Calculated properties

r²SCAN+rVV10 predicts that 2H-WS2 (P63/mmc) with F on 2.08% of the S sites (7.7×10²⁰ cm⁻³) (bulk layered crystal, periodic array of neutral dopants, at the undoped r2SCAN+rVV10 lattice, a competing form, site symmetry 3m) (remark: not checked against measurements) has an energy relative to the preferred form with site symmetry m of 0.24 eV, a mean nearest-neighbor distance of F of 2.298 Å, a displacement of F from the lattice site of 0.18 Å and a magnetic moment per dopant of 0.96 μB.

r²SCAN gives C-doped AlN (P63mc, 2.78% of Al sites substituted, 1.3×10²¹ cm⁻³) (periodic array of neutral dopants, at the undoped r2SCAN lattice, second-lowest competing form, site symmetry 3m) (remark: not checked against measurements) an energy relative to the preferred form with site symmetry m of 1.22 eV, a mean nearest-neighbor distance of C of 1.798 Å, a shortest nearest-neighbor distance of C of 1.447 Å, a longest nearest-neighbor distance of C of 1.915 Å, a displacement of C from the lattice site of 0.19 Å and a magnetic moment per dopant of 1 μB.